Calculations on the Al$_\text{In}$ defect in cubic In$_2$O$_3$ with HSE06 hybrid DFT (remark: shallow levels aren't counted) yield an upper limit of the stable charge-state range of 1 e and a lowest stable net charge of 0 e.
With r2SCAN with HSE06 band edges, we obtain for interstitial Ru in Pb2ZrTiO6 (space group R3m) (in the growth that favours it most) (remark: further charges may be stable) an E$_{form}$ (E$_F$ at midgap) of 2.64 eV.
With r2SCAN+rVV10 with HSE06 band edges, we obtain for Fe on Ca's site in anti-Ruddlesden-Popper Ca4Sb2O (space group I4/mmm) (site 4c at 0 0.5 0) an unpaired-spin count for q = 0 of 4 and an unpaired-spin count for q = -1 of 3.
With r2SCAN meta-GGA, we obtain for the (110) surface of NaYGeO4 (space group Pnma) (ending in 2 O over GeO2, from the bulk band edges) a conduction band minimum below the vacuum level of 2.4 eV.
With r2SCAN meta-GGA, we obtain for the (02-21) surface of ZnP2N4 (space group R-3) (ending in P over N, P and ZnN3, from the bulk band edges) a VBM depth below vacuum of 6.7 eV.
With HSE06 hybrid DFT, we obtain for the (1 0 0) surface of monoclinic PbGeP$_2$O$_8$ (space group C2/c) (terminated by half a plane of Pb over O, from the bulk band edges) a conduction band minimum below the vacuum level of 1.0 eV.
Calculations on the V$_\text{Si}$ defect in 4H-SiC (space group P6$_3$mc) (2a position with (x, y, z) = (0, 0, 0)) with HSE06 hybrid DFT yield a ZPL of the conduction-band-to-defect transition (initial charge state +2) of 1.76 eV, a Franck–Condon shift for electron capture at charge +2 of 0.33 eV, a mean phonon energy ħω for electron capture at q = +2 of 95 meV, a Huang–Rhys factor S (lower bound, electron capture, q = +2) of 3.5, a classical barrier height E$_b$ for radiationless electron capture at defect charge +2 of 1.55 eV and a peak photon energy emitted if electron capture by the +2 charge state is radiative of 1.43 eV.
With r2SCAN with HSE06 band edges, we obtain for the Sn$_\text{In}$ defect in orthorhombic InLaS$_3$ (space group Pnma) (growth conditions giving the lowest defect formation energy) a defect formation energy ΔH$_D$,q (q = +1, E$_F$ = E$_V$) of -0.89 eV and a defect formation energy ΔH$_D$,q (q = -1, E$_F$ = E$_V$) of 2.04 eV.